First-principles data

When InVI2F [P4/mmm] is calculated with HSE06 hybrid DFT, the sizes of the largest moments within atomic spheres (V) is 2.20 μB.
We ran HSE06 hybrid DFT on CdMnO3 [R-3, No. 148] and found that its sizes of the largest moments within atomic spheres (Mn) is 2.69 μB.